Relaxed structures from a DFT study of the aqueous equilibrium [Hf(C2H5NO2)(OH)2(H2O)3]²⁺ ⇌ [Hf(C2H4NO2)(OH)2(H2O)3]⁺ + H⁺; ligand, in any protonation state: glycinate

They can include metastable forms and fragments. Learned potentials proposed many of the starting structures.

A dissolved species (2 C, 12 H, 1 Hf, 1 N and 7 O atoms, charge +1, singlet), relaxed in B3LYP-D4 in a continuum of water:
23
pbc="F F F"
Hf 0.221 0.185 1.242
N -0.075 -0.193 -2.469
C -0.2 1.28 -2.583
C -0.774 1.942 -1.334
O -1.164 3.105 -1.413
O -0.803 1.237 -0.252
H 0.521 -0.48 -1.633
H 0.355 -0.581 -3.318
H -0.828 1.524 -3.449
H 0.804 1.696 -2.755
O 1.53 1.639 1.643
O -1.257 -1.562 0.744
O 1.323 -0.798 -0.198
O -1.063 0.419 2.76
O 1.25 -1.297 2.616
H 1.588 -1.728 -0.183
H -0.93 -2.335 0.256
H -1.654 -0.151 3.267
H 1.773 -2.032 2.255
H 1.448 2.303 2.34
H -0.994 -0.641 -2.365
H 0.789 -1.633 3.402
H -1.859 -1.899 1.427

A dissolved species (2 C, 12 H, 1 Hf, 1 N and 7 O atoms, charge +1, singlet), relaxed in B3LYP-D4 in a continuum of water:
23
pbc="F F F"
Hf -0.348 -0.25 0.295
N 1.426 0.637 -0.969
C 1.009 1.143 -2.287
C -0.274 0.449 -2.723
O -0.907 -0.171 -1.774
O -0.673 0.512 -3.886
H 1.911 1.364 -0.439
H 2.103 -0.124 -1.081
H 0.781 2.217 -2.209
H 1.785 1.018 -3.055
O 0.487 -2.066 0.29
O -2.476 -0.99 0.081
O 1.418 0.156 1.74
O -0.864 1.602 0.829
O -1.184 -0.854 2.386
H 1.283 0.875 2.379
H 1.104 -2.588 0.817
H -0.695 2.263 1.511
H -0.708 -1.574 2.832
H -2.778 -1.304 -0.787
H 1.713 -0.612 2.255
H -2.859 -1.569 0.761
H -1.252 -0.134 3.034

A dissolved species (2 C, 14 H, 1 Hf, 1 N and 8 O atoms, charge +1, singlet), relaxed in B3LYP-D4 in a continuum of water:
26
pbc="F F F"
Hf 1.109 0.403 -0.368
N -1.695 -1.31 1.861
C -2.074 -2.094 0.663
C -1.657 -1.4 -0.633
O -0.994 -0.31 -0.519
O -1.983 -1.927 -1.703
H -0.651 -1.051 1.81
H -1.872 -1.843 2.72
H -1.566 -3.067 0.714
H -3.158 -2.269 0.66
O 1.489 -0.989 -1.777
O 0.823 -0.665 1.386
O -0.052 1.574 -2.078
O 0.083 2.067 0.868
O 2.181 2.344 -1.04
O 3.078 0.33 0.178
H 1.548 -0.724 2.023
H 0.434 1.783 -2.892
H -0.63 1.784 1.464
H 0.76 -1.333 -2.314
H 3 2.5 -0.542
H 3.398 -0.458 0.637
H -0.245 2.859 0.411
H -2.233 -0.437 1.924
H 1.72 3.196 -1.111
H -0.814 1.034 -2.344

A dissolved species (2 C, 10 H, 1 Hf, 1 N and 6 O atoms, charge +1, singlet), relaxed in B3LYP-D4 in a continuum of water:
20
pbc="F F F"
Hf 0.93 0.052 1.666
N -1.225 0.71 -2.765
C -1.839 0.333 -1.469
C -0.803 0.216 -0.38
O -1.178 -0.077 0.797
O 0.421 0.404 -0.615
H -1.946 0.798 -3.495
H -0.543 0.007 -3.087
H -2.577 1.098 -1.191
H -2.358 -0.628 -1.587
O 0.656 -0.687 3.498
O 0.644 1.973 2.103
O 0.915 -2.154 0.936
O 2.877 0.001 1.287
H 0.756 -1.613 3.758
H 3.343 0.206 0.465
H 1.148 2.742 1.806
H 0.065 -2.613 0.828
H -0.731 1.612 -2.708
H 1.444 -2.379 0.153

A dissolved species with 12 outer waters (2 C, 36 H, 1 Hf, 1 N and 19 O atoms, charge +1, singlet), relaxed in B3LYP-D4 in a continuum of water:
59
pbc="F F F"
Hf -0.053 -0.381 -0.561
N 1.594 0.886 -1.712
C 1.215 1.269 -3.079
C 0.116 0.348 -3.581
O -0.471 -0.354 -2.675
O -0.196 0.313 -4.78
H 1.838 1.713 -1.163
H 2.431 0.298 -1.726
H 0.8 2.289 -3.074
H 2.064 1.257 -3.777
O 1.243 -2.009 -0.665
O -1.679 -1.842 -0.978
O 1.491 0.266 0.938
O -1 1.384 -0.283
O -0.997 -0.951 1.406
H 1.368 1.107 1.432
H 2.136 -1.994 -0.293
H -1.62 1.671 0.418
H -0.724 -1.826 1.797
H -1.634 -2.424 -1.815
H 1.739 -0.428 1.617
H -1.983 -2.4 -0.246
H -0.902 -0.285 2.138
O -1.476 -3.321 -3.1
H -0.492 -3.366 -3.175
H -1.754 -2.758 -3.864
O 1.387 2.417 2.685
H 1.045 3.316 2.951
H 2.225 2.308 3.16
O -0.801 0.908 3.343
H 0.042 1.417 3.237
H -0.856 0.652 4.276
O 0.384 4.822 3.363
H -0.062 4.802 4.223
H -0.342 4.902 2.691
O 0.334 -4.455 0.061
H -0.471 -4.651 -0.443
H 0.645 -3.574 -0.28
O -1.416 4.82 1.322
H -1.937 4.011 1.524
H -0.716 4.49 0.712
O 2.144 -1.641 2.672
H 1.38 -2.264 2.697
H 2.253 -1.331 3.584
O 1.275 -3.18 -3.132
H 1.736 -4.026 -3.031
H 1.333 -2.747 -2.241
O 0.624 3.549 -0.127
H 1.163 3.325 0.65
H 0.035 2.756 -0.237
O -2.151 -1.613 -5.166
H -1.457 -0.912 -5.079
H -2.036 -1.976 -6.057
O -0.087 -3.253 2.421
H 0.004 -3.841 1.623
H -0.566 -3.759 3.095
O -2.582 2.337 1.834
H -2.072 1.838 2.515
H -3.511 2.092 1.957

A dissolved species with 12 outer waters (2 C, 36 H, 1 Hf, 1 N and 19 O atoms, charge +1, singlet), relaxed in B3LYP-D4 in a continuum of water:
59
pbc="F F F"
Hf 0.248 -0.339 -0.274
N 1.883 0.947 -1.395
C 1.354 1.702 -2.538
C 0.093 1.031 -3.049
O -0.41 0.136 -2.269
O -0.413 1.356 -4.132
H 2.399 1.574 -0.765
H 2.565 0.258 -1.723
H 1.071 2.714 -2.208
H 2.08 1.808 -3.357
O 1.478 -1.958 -0.578
O -1.474 -1.67 -0.801
O 1.805 0.189 1.261
O -0.668 1.397 0.356
O -0.579 -1.239 1.625
H 1.561 0.87 1.939
H 2.34 -2.058 -0.149
H -0.864 1.479 1.3
H -0.151 -2.056 1.991
H -2.244 -1.313 -1.343
H 2.217 -0.582 1.746
H -1.854 -2.081 -0.008
H -0.767 -0.617 2.391
O 0.643 -3.509 2.417
H 0.562 -4.017 1.568
H 0.294 -4.076 3.121
O 0.537 -4.458 -0.113
H -0.37 -4.541 -0.445
H 0.831 -3.551 -0.392
O -3.559 1.361 2.489
H -3.567 1.335 1.5
H -4.288 0.785 2.764
O 2.898 -1.941 2.427
H 2.148 -2.575 2.525
H 3.241 -1.806 3.324
O -3.329 1.496 -0.27
H -2.346 1.485 -0.166
H -3.513 0.746 -0.874
O -3.533 -0.661 -2.094
H -4.315 -1.229 -2.159
H -3.331 -0.354 -3.021
O -2.893 0.268 -4.542
H -1.978 0.636 -4.431
H -2.803 -0.436 -5.202
O -1.162 0.463 3.559
H -0.477 1.163 3.495
H -2.005 0.854 3.223
O 2.072 -2.013 -3.292
H 2.538 -2.845 -3.46
H 1.863 -2.033 -2.328
O 0.711 3.683 0.761
H 0.201 4.491 0.601
H 0.161 2.927 0.428
O 1.039 2.133 3.021
H 0.929 2.867 2.373
H 1.673 2.451 3.682
O 3.332 3.138 0.142
H 3.702 2.782 0.963
H 2.422 3.428 0.383

A dissolved species with 12 outer waters (2 C, 36 H, 1 Hf, 1 N and 19 O atoms, charge +1, singlet), relaxed in B3LYP-D4 in a continuum of water:
59
pbc="F F F"
Hf -0.078 0.781 0.518
N -0.848 0.469 -3.182
C -0.915 1.94 -3.31
C -1.124 2.642 -1.975
O -1.251 3.87 -1.977
O -1.139 1.914 -0.915
H -0.122 0.177 -2.471
H -0.615 0.038 -4.084
H -1.73 2.211 -3.995
H 0.029 2.304 -3.739
O 1.319 2.153 0.81
O -1.49 -1.053 0.279
O 0.832 -0.243 -1.081
O -1.42 1.215 2.01
O 0.977 -0.579 1.905
H 0.742 -1.207 -1.12
H -1.005 -1.921 0.292
H -1.365 2.045 2.505
H 1.674 -1.159 1.48
H 2.284 2.145 0.592
H -1.756 0.068 -2.856
H 0.421 -1.219 2.44
H -2.218 -1.082 0.955
O 4.482 -3.584 2.194
H 4.291 -4.532 2.28
H 4.5 -3.258 3.108
O -3.136 -0.646 -1.907
H -2.544 -0.91 -1.164
H -3.443 -1.477 -2.301
O -0.299 -2.58 3.109
H -1.243 -2.515 3.397
H -0.318 -3.067 2.262
O -3.464 -0.485 2.024
H -4.121 -0.188 1.35
H -2.826 0.27 2.138
O -2.93 -2.363 3.91
H -3.262 -1.723 3.236
H -3.423 -3.182 3.749
O 3.201 4.353 -1.64
H 2.976 4.113 -2.552
H 2.331 4.52 -1.197
O 3.498 -0.304 -1.143
H 2.506 -0.206 -1.222
H 3.814 -0.519 -2.034
O 2.626 -2.261 0.664
H 3.108 -1.718 0.002
H 3.304 -2.734 1.205
O 3.928 2.199 -0.01
H 3.891 1.35 -0.505
H 3.761 2.908 -0.673
O 0.872 4.667 -0.201
H 0.964 3.779 0.228
H 0.085 4.566 -0.771
O -5.025 0.364 -0.094
H -4.454 0.015 -0.817
H -5.888 -0.056 -0.228
O 0.057 -3.268 0.377
H -0.037 -4.023 -0.222
H 1.01 -3.015 0.364

A dissolved species with 12 outer waters (2 C, 36 H, 1 Hf, 1 N and 19 O atoms, charge +1, singlet), relaxed in B3LYP-D4 in a continuum of water:
59
pbc="F F F"
Hf 0.068 0.781 1.173
N -0.159 1.097 -2.642
C -0.513 2.527 -2.515
C -1.112 2.86 -1.157
O -1.819 3.864 -1.019
O -0.811 2.066 -0.199
H 0.394 0.742 -1.832
H 0.421 0.951 -3.499
H -1.213 2.797 -3.315
H 0.4 3.129 -2.635
O 1.666 1.982 1.464
O -1.607 -0.723 0.6
O 1.013 -0.289 -0.338
O -1.251 1.429 2.607
O 0.682 -0.688 2.681
H 0.655 -1.158 -0.589
H -1.25 -1.498 0.099
H -1.862 2.161 2.379
H 1.046 -1.614 2.468
H 1.791 2.535 2.248
H -1.025 0.524 -2.665
H 0.076 -0.775 3.456
H -2.126 -1.125 1.347
O 2.545 3.395 -0.697
H 2.204 2.885 0.082
H 1.805 3.956 -0.973
O 1.799 1.162 -4.656
H 2.116 0.348 -5.074
H 2.487 1.39 -3.976
O 1.519 -3.1 2.225
H 0.65 -3.55 2.117
H 1.949 -3.187 1.341
O -2.726 0.051 -1.957
H -2.488 -0.177 -1.035
H -3.164 -0.74 -2.304
O -2.78 3.679 1.694
H -2.49 3.777 0.76
H -3.745 3.605 1.647
O 2.414 -3.412 -0.389
H 2.872 -2.615 -0.723
H 1.481 -3.285 -0.662
O 3.335 -0.851 -1.529
H 3.051 -1.19 -2.392
H 2.489 -0.565 -1.081
O -1.042 -4.054 1.728
H -1.369 -4.951 1.893
H -1.702 -3.436 2.127
O -1.419 -0.471 4.403
H -1.486 0.376 3.87
H -1.493 -0.235 5.34
O 3.581 1.746 -2.662
H 3.624 0.869 -2.221
H 3.181 2.343 -1.984
O -2.702 -2.071 2.662
H -2.353 -1.565 3.439
H -3.655 -2.173 2.804
O -0.404 -2.871 -0.64
H -0.66 -3.45 0.12
H -0.886 -3.207 -1.411

A dissolved species with 12 outer waters (2 C, 38 H, 1 Hf, 1 N and 20 O atoms, charge +1, singlet), relaxed in B3LYP-D4 in a continuum of water:
62
pbc="F F F"
Hf -0.155 -0.238 -0.882
N 2.218 0.033 -1.097
C 2.662 1.427 -1.207
C 1.57 2.364 -0.726
O 0.385 1.85 -0.673
O 1.81 3.541 -0.43
H 2.647 -0.415 -0.281
H 2.526 -0.505 -1.91
H 2.851 1.681 -2.262
H 3.589 1.624 -0.649
O 0.466 -0.596 1.058
O 0.809 -2.328 -1.026
O -1.734 0.954 -2.066
O 0.163 -0.674 -2.936
O -1.839 -1.798 -0.915
O -1.848 0.439 0.554
H 1.343 -1.013 1.18
H 0.877 -2.92 -0.226
H 0.514 -2.878 -1.767
H -2.072 1.809 -1.716
H -2.454 0.493 -2.578
H -0.168 0.04 -3.5
H -2.718 -1.43 -0.732
H -1.899 -2.26 -1.792
H -1.772 0.585 1.533
H -2.513 1.069 0.243
O -1.808 1.106 3.155
H -0.83 1.122 3.324
H -2.207 0.551 3.842
O -1.694 -2.501 -3.483
H -0.893 -1.906 -3.427
H -1.429 -3.311 -3.941
O 3.039 -1.698 1.422
H 3.111 -1.288 2.315
H 2.606 -2.564 1.543
O 1.094 -3.807 1.2
H 0.347 -3.479 1.761
H 1.002 -4.77 1.156
O -1.926 3.398 -0.778
H -1.008 3.062 -0.689
H -2.218 3.476 0.156
O -3.505 -0.395 -3.569
H -4.336 -0.629 -3.127
H -3.012 -1.242 -3.655
O 0.577 3.851 2.102
H 0.908 3.875 1.181
H -0.403 3.858 2.029
O 3.118 -0.172 3.735
H 2.919 -0.602 4.58
H 2.333 0.399 3.545
O -2.241 3.58 2.01
H -2.796 4.196 2.512
H -2.249 2.734 2.513
O -0.83 -2.407 2.542
H -1.718 -2.555 2.186
H -0.456 -1.657 2
O 0.876 1.234 2.975
H 0.872 2.163 2.637
H 0.729 0.647 2.183
O 2.533 -1.477 -3.886
H 1.618 -1.228 -3.578
H 2.619 -2.417 -3.67

A dissolved species with 12 outer waters (2 C, 38 H, 1 Hf, 1 N and 20 O atoms, charge +1, singlet), relaxed in B3LYP-D4 in a continuum of water:
62
pbc="F F F"
Hf -0.138 0.192 -0.121
N 2.229 0.056 -0.467
C 2.928 1.315 -0.191
C 1.961 2.477 -0.33
O 0.712 2.164 -0.323
O 2.372 3.644 -0.422
H 2.612 -0.698 0.109
H 2.353 -0.217 -1.443
H 3.801 1.476 -0.84
H 3.284 1.319 0.851
O 0.604 -0.095 1.804
O 0.413 -2.026 -0.135
O -1.707 1.523 -1.167
O -0.028 -0.383 -2.156
O -2.048 -0.991 0.205
O -1.418 1.446 1.433
H 1.412 -0.64 1.872
H 0.512 -2.533 0.708
H 0.125 -2.673 -0.824
H -1.37 2.18 -1.837
H -2.502 1.094 -1.562
H -0.249 0.339 -2.761
H -2.853 -0.467 0.441
H -2.267 -1.485 -0.626
H -1.303 1.124 2.341
H -2.382 1.438 1.257
O -4.076 0.747 0.679
H -4.341 0.695 -0.264
H -4.857 0.5 1.198
O -3.99 0.272 -2.072
H -3.619 -0.607 -2.292
H -4.429 0.589 -2.876
O -0.835 -1.573 3.517
H -0.375 -0.947 2.89
H -1.748 -1.621 3.195
O -2.263 -1.933 -2.343
H -1.911 -2.843 -2.348
H -1.443 -1.374 -2.405
O -0.206 -3.869 -2.084
H 0.439 -3.438 -2.7
H 0.137 -4.758 -1.913
O -0.786 3.291 -2.961
H -0.366 4.049 -2.478
H -1.476 3.689 -3.512
O 3.579 -0.007 4.099
H 3.35 -0.336 4.981
H 2.908 0.694 3.904
O 0.482 5.275 -1.557
H -0.099 5.635 -0.87
H 1.152 4.734 -1.068
O 1.697 1.845 3.291
H 1.069 2.119 3.976
H 1.2 1.193 2.725
O 1.454 -2.196 -3.423
H 0.937 -1.461 -2.982
H 1.329 -2.064 -4.374
O 0.754 -3.378 2.215
H 0.112 -2.893 2.791
H 0.522 -4.317 2.274
O 2.998 -1.674 1.961
H 3.239 -1.205 2.794
H 2.409 -2.412 2.213
